First-principles data

formula; system; functional; result
two-atom system of uncharged Cr and Pd in free space; putative electronic ground state; scalar-relativistic r2SCAN; "highest occupied orbital eigenvalue εH at 1.2 Å -3.54 eV; highest occupied orbital eigenvalue εH at 1.3 Å -3.64 eV; highest occupied orbital eigenvalue εH at 1.4 Å -3.89 eV; highest occupied orbital eigenvalue εH at 1.5 Å -3.12 eV; highest occupied orbital eigenvalue εH at 1.6 Å -3.40 eV; highest occupied orbital eigenvalue εH at 1.8 Å -4.03 eV"
two-atom system of uncharged N and Rb in free space; putative electronic ground state; scalar-relativistic r2SCAN; "highest occupied orbital eigenvalue εH at 0.45 Å -3.66 eV; highest occupied orbital eigenvalue εH at 0.5 Å -3.32 eV; highest occupied orbital eigenvalue εH at 0.6 Å -4.55 eV; highest occupied orbital eigenvalue εH at 0.7 Å -5.30 eV; highest occupied orbital eigenvalue εH at 0.8 Å -5.06 eV; highest occupied orbital eigenvalue εH at 0.9 Å -5.05 eV"
two-atom system of uncharged Cd and Te in free space; putative electronic ground state; scalar-relativistic r2SCAN; "highest occupied orbital eigenvalue εH at 0.8 Å -2.20 eV; highest occupied orbital eigenvalue εH at 0.9 Å -2.08 eV; highest occupied orbital eigenvalue εH at 1 Å -4.68 eV; highest occupied orbital eigenvalue εH at 1.1 Å -6.17 eV; highest occupied orbital eigenvalue εH at 1.2 Å -6.76 eV; highest occupied orbital eigenvalue εH at 1.3 Å -6.75 eV"
two-atom system of uncharged Rb and Hg in free space; putative electronic ground state; scalar-relativistic r2SCAN; "highest occupied orbital eigenvalue εH at 1.4 Å -2.52 eV; highest occupied orbital eigenvalue εH at 1.5 Å -2.44 eV; highest occupied orbital eigenvalue εH at 1.6 Å -2.34 eV; highest occupied orbital eigenvalue εH at 1.8 Å -2.14 eV; highest occupied orbital eigenvalue εH at 2 Å -1.97 eV; highest occupied orbital eigenvalue εH at 2.2 Å -1.84 eV"
two-atom system of uncharged F and Si in free space; putative electronic ground state; scalar-relativistic r2SCAN; "highest occupied orbital eigenvalue εH at 0.8 Å -3.19 eV; highest occupied orbital eigenvalue εH at 0.9 Å -3.02 eV; highest occupied orbital eigenvalue εH at 1 Å -3.04 eV; highest occupied orbital eigenvalue εH at 1.1 Å -3.15 eV; highest occupied orbital eigenvalue εH at 1.2 Å -3.32 eV; highest occupied orbital eigenvalue εH at 1.3 Å -3.53 eV"
an isolated pair of neutral Hf and Pb atoms; lowest electronic state found; scalar-relativistic r2SCAN; "highest occupied orbital eigenvalue εH at 0.45 Å -4.35 eV; highest occupied orbital eigenvalue εH at 0.5 Å -3.08 eV; highest occupied orbital eigenvalue εH at 0.6 Å -4.20 eV; highest occupied orbital eigenvalue εH at 0.7 Å -5.07 eV; highest occupied orbital eigenvalue εH at 0.8 Å -4.95 eV; highest occupied orbital eigenvalue εH at 0.9 Å -4.81 eV"
an isolated pair of neutral Y and Nb atoms; lowest electronic state found; scalar-relativistic r2SCAN; "highest occupied orbital eigenvalue εH at 0.3 Å -4.04 eV; highest occupied orbital eigenvalue εH at 0.4 Å -1.31 eV; highest occupied orbital eigenvalue εH at 0.45 Å -5.44 eV; highest occupied orbital eigenvalue εH at 0.5 Å -5.98 eV; highest occupied orbital eigenvalue εH at 0.6 Å -5.89 eV; highest occupied orbital eigenvalue εH at 0.7 Å -5.86 eV"
two-atom system of uncharged C and W in free space; putative electronic ground state; scalar-relativistic r2SCAN; "highest occupied orbital eigenvalue εH at 0.2 Å -6.32 eV; highest occupied orbital eigenvalue εH at 0.25 Å -6.61 eV; highest occupied orbital eigenvalue εH at 0.3 Å -6.03 eV; highest occupied orbital eigenvalue εH at 0.35 Å -4.85 eV; highest occupied orbital eigenvalue εH at 0.4 Å -3.89 eV; highest occupied orbital eigenvalue εH at 0.45 Å -3.29 eV"
two-atom system of uncharged Ru and Bi in free space; putative electronic ground state; scalar-relativistic r2SCAN; "highest occupied orbital eigenvalue εH at 1.5 Å -4.14 eV; highest occupied orbital eigenvalue εH at 1.6 Å -4.31 eV; highest occupied orbital eigenvalue εH at 1.8 Å -4.42 eV; highest occupied orbital eigenvalue εH at 2 Å -4.33 eV; highest occupied orbital eigenvalue εH at 2.2 Å -4.28 eV; highest occupied orbital eigenvalue εH at 2.4 Å -4.29 eV"
two-atom system of uncharged F and Te in free space; putative electronic ground state; scalar-relativistic r2SCAN; "highest occupied orbital eigenvalue εH at 1.1 Å -4.18 eV; highest occupied orbital eigenvalue εH at 1.2 Å -4.24 eV; highest occupied orbital eigenvalue εH at 1.3 Å -4.38 eV; highest occupied orbital eigenvalue εH at 1.4 Å -4.57 eV; highest occupied orbital eigenvalue εH at 1.5 Å -4.77 eV; highest occupied orbital eigenvalue εH at 1.6 Å -4.99 eV"
two-atom system of uncharged Cu and Ta in free space; putative electronic ground state; scalar-relativistic r2SCAN; "highest occupied orbital eigenvalue εH at 0.8 Å -4.82 eV; highest occupied orbital eigenvalue εH at 0.9 Å -4.67 eV; highest occupied orbital eigenvalue εH at 1 Å -4.53 eV; highest occupied orbital eigenvalue εH at 1.1 Å -4.38 eV; highest occupied orbital eigenvalue εH at 1.2 Å -4.19 eV; highest occupied orbital eigenvalue εH at 1.3 Å -3.98 eV"
two-atom system of uncharged Kr and Lu in free space; putative electronic ground state; scalar-relativistic r2SCAN; "highest occupied orbital eigenvalue εH at 2.4 Å -2.33 eV; highest occupied orbital eigenvalue εH at 2.6 Å -2.32 eV; highest occupied orbital eigenvalue εH at 2.8 Å -2.40 eV; highest occupied orbital eigenvalue εH at 3 Å -2.46 eV; highest occupied orbital eigenvalue εH at 3.25 Å -2.51 eV; highest occupied orbital eigenvalue εH at 3.5 Å -2.54 eV"
two-atom system of uncharged B and Ag in free space; putative electronic ground state; scalar-relativistic r2SCAN; "highest occupied orbital eigenvalue εH at 0.125 Å -6.01 eV; highest occupied orbital eigenvalue εH at 0.15 Å -6.03 eV; highest occupied orbital eigenvalue εH at 0.2 Å -5.28 eV; highest occupied orbital eigenvalue εH at 0.25 Å -4.46 eV; highest occupied orbital eigenvalue εH at 0.3 Å -4.57 eV; highest occupied orbital eigenvalue εH at 0.35 Å -4.74 eV"
an isolated pair of neutral Cr and Au atoms; lowest electronic state found; scalar-relativistic r2SCAN; "highest occupied orbital eigenvalue εH at 1.3 Å -3.96 eV; highest occupied orbital eigenvalue εH at 1.4 Å -3.59 eV; highest occupied orbital eigenvalue εH at 1.5 Å -3.85 eV; highest occupied orbital eigenvalue εH at 1.6 Å -4.06 eV; highest occupied orbital eigenvalue εH at 1.8 Å -4.25 eV; highest occupied orbital eigenvalue εH at 2 Å -4.38 eV"
two-atom system of uncharged Nb and Ir in free space; putative electronic ground state; scalar-relativistic r2SCAN; "highest occupied orbital eigenvalue εH at 0.35 Å -4.09 eV; highest occupied orbital eigenvalue εH at 0.4 Å -2.91 eV; highest occupied orbital eigenvalue εH at 0.45 Å -3.12 eV; highest occupied orbital eigenvalue εH at 0.5 Å -3.32 eV; highest occupied orbital eigenvalue εH at 0.6 Å -2.46 eV; highest occupied orbital eigenvalue εH at 0.7 Å -3.53 eV"
two-atom system of uncharged He and Ir in free space; putative electronic ground state; scalar-relativistic r2SCAN; "highest occupied orbital eigenvalue εH at 2.4 Å -5.20 eV; highest occupied orbital eigenvalue εH at 2.6 Å -5.20 eV; highest occupied orbital eigenvalue εH at 2.8 Å -5.20 eV"
two-atom system of uncharged Ca and W in free space; putative electronic ground state; scalar-relativistic r2SCAN; "highest occupied orbital eigenvalue εH at 1.3 Å -3.59 eV; highest occupied orbital eigenvalue εH at 1.4 Å -3.67 eV; highest occupied orbital eigenvalue εH at 1.5 Å -3.52 eV; highest occupied orbital eigenvalue εH at 1.6 Å -3.46 eV; highest occupied orbital eigenvalue εH at 1.8 Å -3.16 eV; highest occupied orbital eigenvalue εH at 2 Å -3.28 eV"
two-atom system of uncharged Sc and Ga in free space; putative electronic ground state; scalar-relativistic r2SCAN; "highest occupied orbital eigenvalue εH at 1.1 Å -3.67 eV; highest occupied orbital eigenvalue εH at 1.2 Å -3.59 eV; highest occupied orbital eigenvalue εH at 1.3 Å -3.49 eV; highest occupied orbital eigenvalue εH at 1.4 Å -3.37 eV; highest occupied orbital eigenvalue εH at 1.5 Å -3.23 eV; highest occupied orbital eigenvalue εH at 1.6 Å -3.09 eV"
two-atom system of uncharged W and Pb in free space; putative electronic ground state; scalar-relativistic r2SCAN; "highest occupied orbital eigenvalue εH at 1.6 Å -4.52 eV; highest occupied orbital eigenvalue εH at 1.8 Å -4.58 eV; highest occupied orbital eigenvalue εH at 2 Å -4.72 eV; highest occupied orbital eigenvalue εH at 2.2 Å -4.45 eV; highest occupied orbital eigenvalue εH at 2.4 Å -4.38 eV; highest occupied orbital eigenvalue εH at 2.6 Å -4.20 eV"
two-atom system of uncharged Pd and Hg in free space; putative electronic ground state; scalar-relativistic r2SCAN; "highest occupied orbital eigenvalue εH at 0.4 Å -4.31 eV; highest occupied orbital eigenvalue εH at 0.45 Å -4.67 eV; highest occupied orbital eigenvalue εH at 0.5 Å -4.50 eV; highest occupied orbital eigenvalue εH at 0.6 Å -5.46 eV; highest occupied orbital eigenvalue εH at 0.7 Å -5.79 eV; highest occupied orbital eigenvalue εH at 0.8 Å -6.00 eV"
an isolated pair of neutral Cr and Ni atoms; lowest electronic state found; scalar-relativistic r2SCAN; "highest occupied orbital eigenvalue εH at 0.25 Å -5.23 eV; highest occupied orbital eigenvalue εH at 0.3 Å -5.59 eV; highest occupied orbital eigenvalue εH at 0.35 Å -4.64 eV; highest occupied orbital eigenvalue εH at 0.4 Å -5.58 eV; highest occupied orbital eigenvalue εH at 0.45 Å -5.46 eV; highest occupied orbital eigenvalue εH at 0.5 Å -5.10 eV"
an isolated pair of neutral N and I atoms; lowest electronic state found; scalar-relativistic r2SCAN; "highest occupied orbital eigenvalue εH at 0.5 Å -3.19 eV; highest occupied orbital eigenvalue εH at 0.6 Å -2.50 eV; highest occupied orbital eigenvalue εH at 0.7 Å -3.54 eV; highest occupied orbital eigenvalue εH at 0.8 Å -3.97 eV; highest occupied orbital eigenvalue εH at 0.9 Å -3.74 eV; highest occupied orbital eigenvalue εH at 1 Å -5.01 eV"
an isolated pair of neutral As and Pb atoms; lowest electronic state found; scalar-relativistic r2SCAN; "highest occupied orbital eigenvalue εH at 0.8 Å -2.24 eV; highest occupied orbital eigenvalue εH at 0.9 Å -2.34 eV; highest occupied orbital eigenvalue εH at 1 Å -2.65 eV; highest occupied orbital eigenvalue εH at 1.1 Å -3.08 eV; highest occupied orbital eigenvalue εH at 1.2 Å -3.53 eV; highest occupied orbital eigenvalue εH at 1.3 Å -3.97 eV"
two-atom system of uncharged Ne and Si in free space; putative electronic ground state; scalar-relativistic r2SCAN; "highest occupied orbital eigenvalue εH at 1.4 Å -4.18 eV; highest occupied orbital eigenvalue εH at 1.5 Å -4.26 eV; highest occupied orbital eigenvalue εH at 1.6 Å -4.33 eV; highest occupied orbital eigenvalue εH at 1.8 Å -4.46 eV; highest occupied orbital eigenvalue εH at 2 Å -4.58 eV; highest occupied orbital eigenvalue εH at 2.2 Å -4.67 eV"
an isolated pair of neutral Ne and Zr atoms; lowest electronic state found; scalar-relativistic r2SCAN; "highest occupied orbital eigenvalue εH at 0.5 Å -4.51 eV; highest occupied orbital eigenvalue εH at 0.6 Å -2.40 eV; highest occupied orbital eigenvalue εH at 0.7 Å -3.32 eV; highest occupied orbital eigenvalue εH at 0.8 Å -2.87 eV; highest occupied orbital eigenvalue εH at 0.9 Å -3.72 eV; highest occupied orbital eigenvalue εH at 1 Å -3.66 eV"
an isolated pair of neutral K and Y atoms; lowest electronic state found; scalar-relativistic r2SCAN; "highest occupied orbital eigenvalue εH at 0.6 Å -3.20 eV; highest occupied orbital eigenvalue εH at 0.7 Å -3.42 eV; highest occupied orbital eigenvalue εH at 0.8 Å -3.65 eV; highest occupied orbital eigenvalue εH at 0.9 Å -3.83 eV; highest occupied orbital eigenvalue εH at 1 Å -3.71 eV; highest occupied orbital eigenvalue εH at 1.1 Å -3.66 eV"
an isolated pair of neutral Mg and Os atoms; lowest electronic state found; scalar-relativistic r2SCAN; "highest occupied orbital eigenvalue εH at 0.6 Å -5.00 eV; highest occupied orbital eigenvalue εH at 0.7 Å -4.64 eV; highest occupied orbital eigenvalue εH at 0.8 Å -4.60 eV; highest occupied orbital eigenvalue εH at 0.9 Å -3.71 eV; highest occupied orbital eigenvalue εH at 1 Å -3.85 eV; highest occupied orbital eigenvalue εH at 1.1 Å -4.18 eV"
two-atom system of uncharged O and Mo in free space; putative electronic ground state; scalar-relativistic r2SCAN; "highest occupied orbital eigenvalue εH at 0.15 Å -3.58 eV; highest occupied orbital eigenvalue εH at 0.2 Å -5.46 eV; highest occupied orbital eigenvalue εH at 0.25 Å -5.52 eV; highest occupied orbital eigenvalue εH at 0.3 Å -5.53 eV; highest occupied orbital eigenvalue εH at 0.35 Å -5.25 eV; highest occupied orbital eigenvalue εH at 0.4 Å -4.89 eV"
two-atom system of uncharged Li and Hg in free space; putative electronic ground state; scalar-relativistic r2SCAN; "highest occupied orbital eigenvalue εH at 0.4 Å -4.40 eV; highest occupied orbital eigenvalue εH at 0.45 Å -4.34 eV; highest occupied orbital eigenvalue εH at 0.5 Å -4.33 eV; highest occupied orbital eigenvalue εH at 0.6 Å -4.32 eV; highest occupied orbital eigenvalue εH at 0.7 Å -4.22 eV; highest occupied orbital eigenvalue εH at 0.8 Å -3.98 eV"
two-atom system of uncharged Ga and Ba in free space; putative electronic ground state; scalar-relativistic r2SCAN; "highest occupied orbital eigenvalue εH at 0.7 Å -3.71 eV; highest occupied orbital eigenvalue εH at 0.8 Å -2.86 eV; highest occupied orbital eigenvalue εH at 0.9 Å -2.90 eV; highest occupied orbital eigenvalue εH at 1 Å -3.02 eV; highest occupied orbital eigenvalue εH at 1.1 Å -3.10 eV; highest occupied orbital eigenvalue εH at 1.2 Å -3.14 eV"
two-atom system of uncharged Na and In in free space; putative electronic ground state; scalar-relativistic r2SCAN; "highest occupied orbital eigenvalue εH at 1.1 Å -4.27 eV; highest occupied orbital eigenvalue εH at 1.2 Å -4.01 eV; highest occupied orbital eigenvalue εH at 1.3 Å -3.84 eV; highest occupied orbital eigenvalue εH at 1.4 Å -3.71 eV; highest occupied orbital eigenvalue εH at 1.5 Å -3.60 eV; highest occupied orbital eigenvalue εH at 1.6 Å -3.50 eV"
two-atom system of uncharged C and Nb in free space; putative electronic ground state; scalar-relativistic r2SCAN; "highest occupied orbital eigenvalue εH at 0.4 Å -3.91 eV; highest occupied orbital eigenvalue εH at 0.45 Å -3.61 eV; highest occupied orbital eigenvalue εH at 0.5 Å -3.42 eV; highest occupied orbital eigenvalue εH at 0.6 Å -3.27 eV; highest occupied orbital eigenvalue εH at 0.7 Å -3.31 eV; highest occupied orbital eigenvalue εH at 0.8 Å -3.28 eV"